When CH3CH(CH3)OH* dissociation to CH3CH(CH2)OH* + H* on CH2CHCH2/Ru(0001) with 2.9 CH2CHCH2 species/nm² (periodic surface cell of 1.02 square nanometres) is calculated with optB88-vdW//rev-vdW-DF2 (remark: the same calculation in rev-vdW-DF2 missed its lab check on clean surfaces' barriers; any barrier to entering the layer is left out), the energy of the transition state relative to the gas-phase reactant is 0.16 eV.
We ran LAK with a full core hole on r2SCAN geometries on an O atom (of a hydroxyl; neighbours Zn at 1.92 Å (which has 4 O), Zn at 2.02 Å (4 O), In at 2.34 Å (6 O); H at 1.031 Å; 1.03 Å from the defect) at interstitial H (charge +1; as a hydroxyl; nearest metals Zn at 2.3 Å, Zn at 2.4 Å, Zn at 2.5 Å, In at 2.6 Å and Zn at 2.7 Å) in amorphous In-Zn-O with In:Zn = 1:2 (broadening = 1 eV, energy calibrated to expt. ZnO peak) (remark: such values missed their lab check; a learned potential made the glass; includes a lasting rearrangement of the glass) and found that its onset of the O K-edge absorption (where the cross-section reaches 0.25 Mb) is 533.49 eV, its centroid of the O K-edge absorption (over 528 to 548 eV) is 539.51 eV, its peak energy of the O K-edge absorption (1st of 2 peaks) is 536.2 eV and its peak energy of the O K-edge absorption (2nd of 2 peaks) is 540.0 eV.
We ran DD-PBE0 on HSE06 geometries on the complex formed by Mn on the Ga site and F at an interstitial site in wurtzite gallium(III) nitride (No. 186) (charge +1, spin 1, about Cs symmetry, nucleus: Ga with 4 N at 1.92 to 1.97 Å, 3.22 Å from the atom with the most spin, mean of 2 alike) (remark: may be spin-contaminated; the isotropic part lacks core polarization) and found that its isotropic ⁶⁹Ga hyperfine coupling a is 30.6 MHz and its axial ⁶⁹Ga hyperfine coupling b (A∥ = a + 2b) is 0.74 MHz.
We ran r2SCAN on a Zn atom (bonded to 5 O; 2.50 Å from the defect) at interstitial H (charge -1; as a hydroxyl; nearest metals In at 2.5 Å, In at 2.5 Å, Zn at 2.5 Å, In at 2.6 Å and In at 2.7 Å) in amorphous multicomponent oxide with In, Ga and Zn cations in a mole ratio of 5:1:3 (remark: such values missed their lab check; a learned potential made the glass; it may ionize in a larger cell; metals trap two of the electrons, and in HSE06 such forms are almost never as stable as charge +1; includes a lasting rearrangement of the glass) and found that its quadrupole coupling C_Q of ⁶⁷Zn is -25.1 MHz and its field-gradient asymmetry η is 0.80.
We ran HSE06 on N on C's site next to Si on C's site in 4H-SiC (P63mc) (4H polytype, charge 0, spin 1/2, on the hexagonal site of C and the quasi-cubic site of C, about Cs symmetry, nucleus: Si with 4 Si at 2.15 to 2.19 Å, part of the defect, 2.17 Å from the atom with the most spin) (remark: this charge is never the stable one; rough, as it's sensitive to the k-mesh; the isotropic part lacks core polarization) and found that its principal ²⁹Si hyperfine value (smallest in size) is -25.0 MHz, its principal ²⁹Si hyperfine value (middle in size) is -26.9 MHz and its principal ²⁹Si hyperfine value (largest in size) is -30.1 MHz.
We ran HSE06 on the complex formed by F on the O site and Nb on the Hf site in monoclinic hafnia (charge -1, spin 1/2, on the O site with 3 Hf at a mean 2.08 Å, about C1 symmetry, nucleus: Hf with 7 O at 2.08 to 2.25 Å, 3.21 Å from the atom with the most spin) (remark: this charge is never the stable one) and found that its net spin on the atom (in its Voronoi cell) is -0.064 electrons, its net p spin on the atom (in its PAW sphere) is -0.001 electrons and its net d spin on the atom (in its PAW sphere) is -0.053 electrons.
When Si on W's site in amorphous W64B20N16 (mean over sites) is calculated with RPBE on r2SCAN geometries (remark: not checked against measurements; a learned potential made the glass; some hops differ from the host atom's; sites were chosen for an easy hop of the host's atom), the binding energy to a neighbouring W vacancy (positive if they attract) is -0.08 eV and the activation energy of the vacancy hop relative to W's own (barrier difference less binding) is -0.39 eV.
When a Si atom (bonded to H and 3 Cl, and to O of the surface) of intact adsorbed SiHCl3 on hydroxylated anatase TiO2(001) at a terminal OH coverage of 4.7 nm⁻² (areal coverage of 0.78 per square nanometer) is calculated with r2SCAN ΔSCF on r2SCAN+rVV10 geometries (remark: its lab check passed, but had no case like this; the real surface's full reconstruction is left out), the core-level Si 2p3/2 binding energy (from the vacuum level of the adsorbate-free surface, calibrated to one measured line) is 108.09 eV.
When an O atom (bonded to 2 Ga and 1 Zn at 1.85 to 2.00 Å) (the higher in coupling of 2 such) in amorphous Ga-Zn oxide (Ga:Zn = 5:1) (defect-free, quenched sample 7) is calculated with r2SCAN with semicore states (remark: such values missed their lab check; a learned potential made the glass), the quadrupole coupling C_Q of ¹⁷O is 5.46 MHz.
When an O atom (bonded to 3 In and 1 Ga; to 2 In and 1 Ga without the defect; 2.41 Å from the defect) at an O vacancy (charge +2; the missing O was bonded to 2 In and 2 Ga; nearest metals In at 1.8 Å, Ga at 2.1 Å, In at 2.2 Å, Ga at 2.6 Å and Ga at 3.4 Å) in amorphous In-Ga-O with In:Ga = 2:1 is calculated with LAK on r2SCAN geometries (remark: such values missed their lab check; a learned potential made the glass; includes a lasting rearrangement of the glass), the quadrupole coupling C_Q of ¹⁷O is 3.90 MHz.
When the C_Si–F complex near the interface between SiO2 and the polar faces of 4H-SiC (at a depth of 0.8 Å in 4H-SiC, measured from interface 1 between its Si face (0001) and SiO2) is calculated with HSE06 (remark: one site in one model; this method missed its lab check), the transition level above valence band of 4H-SiC (+1/0) is 1.45 eV.
We ran r2SCAN on a Ga atom (bonded to 4 O; 3.08 Å from the defect) at an O vacancy with one H 2.0 Å away (charge -1; as H on metal; the missing O was bonded to 1 In and 2 Ga; the metals nearest to the vacant site are Ga at 1.5 Å, In at 1.6 Å, Ga at 2.3 Å, Ga at 3.3 Å and Zn at 3.6 Å) in amorphous multicomponent oxide with In, Ga and Zn cations in a mole ratio of 1:4:1 (remark: not checked against measurements; a learned potential made the glass; metals trap two of the electrons, and in HSE06 such forms are almost never as stable as charge +1; without the cell's charged background, about 0.2 eV higher per unit of positive charge; with the core hole its sign may differ) and found that its initial-state Ga 1s binding-energy shift (relative to its element's mean in the defect-free film) is 0.05 eV and its initial-state Ga 1s binding-energy shift (relative to the same atom without the defect) is 0.03 eV.
We ran r2SCAN with semicore states on an O atom (bonded to 3 Ga at 1.84 to 1.98 Å) in amorphous multicomponent oxide with In, Ga and Zn cations in a mole ratio of 2:3:1 (pristine structure from quench run 5) (remark: such values missed their lab check; a learned potential made the glass) and found that its quadrupole coupling C_Q of ¹⁷O is 5.92 MHz.
We ran LDA on r2SCAN+rVV10 geometries on a tetragonal P4mm PbTiO3(001) slab between two Ru-terminated RuAl(001) contacts held at the same potential (16 cation planes, TiO2/PbO terminated (bottom/top), CsCl-type RuAl electrodes strained to the film, abrupt monodomain model, P pointing away from the top interface) (remark: not checked against measurements; the electrode is strained by up to 8.0%; carriers spilled into the film in r2SCAN+rVV10, so barriers and fields reflect a pinned band edge, not the interface) and found that its out-of-plane electric field in the film (negative if it opposes the polarization) is -1.6 MV/cm.
When an O atom (bonded to 2 Ga at 1.77 to 1.82 Å with an angle of 144°; 1.1 Å into the β-Ga2O3 from the interface) in a stack of amorphous SiO2 on β-Ga2O3(001) is calculated with r2SCAN ΔSCF on HSE06 geometries (remark: atoms' shifts narrowly missed their lab check; one small model of the interface), the core-level O 1s binding-energy shift (relative to the mean line inside the β-Ga2O3) is -0.79 eV.
We ran PBEsol on HSE06 geometries on the complex formed by Mo on the In site and N on the O site in c-indium(III) oxide (charge +1, spin 1/2, on the In site with 6 O at a mean 2.19 Å, about C1 symmetry, nucleus: In with 6 O at 2.12 to 2.27 Å, 3.37 Å from the atom with the most spin) (remark: not a gapped ground state in this method) and found that its quadrupole coupling eQVzz/h of ¹¹⁵In is 112 MHz and its net spin on the atom (in its Voronoi cell) is 0.012 electrons.
When the N_O defect in a-In-Ga-Zn-O with a cation ratio of In:Ga:Zn = 4:1:1 (EF = E_CBM, μ referenced to ½N2 and ½O2) is calculated with HSE06 (remark: a learned potential made the glass; not checked against measurements, and a related check on crystals missed), the standard deviation over sites of the formation energy (charge +1) is 0.40 eV.
When the reaction Al(C2H5)(acac)* → Al(C2H5)* + acac* on Al/Cu-terminated η2-CuAl(001) (axes b < c < a) (acac: acetylacetonate) is calculated with optB88-vdW//rev-vdW-DF2 (remark: this method puts whole depositions too far uphill), the reaction energy (each species adsorbed separately) is 1.21 eV.
When the complex formed by Au at a substitutional site and Sn at a substitutional site in diamond cubic silicon (charge +1, spin 1, about C3v symmetry, nucleus: Si with 4 Si at 2.35 to 2.36 Å, 7.72 Å from the atom with the most spin, mean of 6 alike) is calculated with PBEsol on HSE06 geometries (remark: the ground state is unsure; the isotropic part lacks core polarization), the isotropic ²⁹Si hyperfine coupling a is -2.70 MHz and the axial ²⁹Si hyperfine coupling b (A∥ = a + 2b) is -1.07 MHz.
When an O atom (bonded to 4 In at 2.08 to 2.27 Å) in amorphous In-Zn oxide (In:Zn = 5:1) (defect-free, quenched sample 5) is calculated with LAK on r2SCAN geometries (remark: such values missed their lab check; a learned potential made the glass; the sign means little, as η is near 1), the quadrupole coupling C_Q of ¹⁷O is -2.54 MHz.
When a surface Al atom (bonded to 3 N, and to W of the adsorbate; 0.1 Å above the adsorbate-free surface's top heavy atom) beside reacted W(CO)6 (split into C6O5W (on Al and N) and O (on Al)) on bare AlN(10-10) (coverage 1.08 per nm²) is calculated with HSE06 ΔSCF on r2SCAN+rVV10 geometries (remark: its lab check passed, but had no case like this; its calibration, in a metal, may not carry over; other products may be lower), the core-level Al 2p3/2 binding energy (from the vacuum level of the adsorbate-free surface, calibrated to one measured line) is 78.59 eV.
We ran PBEsol on the band of the skeletal bend at CH bonded to two C and Co (mixed with the antisymmetric Co-C stretch of CH bonded to two C and Co; 2 modes per cell) at the reacting site after the step CoCp(CO)2 → Co(C5H5)(CO)* + CO* on bare Rh(111) (1.0 nm² cell) (remark: not checked against measurements; the product may have lower forms) and found that its infrared intensity (per cell, field normal to the surface) is 0.9 km/mol.
When an excess Y atom dissolved in fluorosilicate glass (SiOF) at 7% F (charge state q = 0, lowest-energy site per supercell, averaged over supercells) is calculated with PBEsol on r2SCAN geometries (remark: not checked against measurements; the glass is a bond-switching model; charge or spin leaves the guest in some cells), the solution energy (against bulk Y) is 0.67 eV and the solution energy (against a free Y atom) is -3.94 eV.
We ran PBEsol on Ta at the coherent interface of Rh(111) with Ru(0001) (one solute atom per 0.75 nm², matched at 1:1 surface cells, rotated by 0°, Ru strained by -0.6% and -0.6%) (remark: the same calculation in r2SCAN missed its lab check; an idealized interface, with no sites tried inside the Ru; the conductor would break within itself first) and found that its Rice-Wang change in the work of separation per solute atom (negative if embrittling) (solute on the Ru fracture surface) is 2.52 eV.